Simulation summary

Calculations on ordered HgPbAs0.5PSb0.5 (C2, monoclinic) (using the Cd2Pb2AsP2Sb cell parameters) with DFT-LDA yield a DOS within ~0.2 eV of E_F of 0.144 states/eV per atom.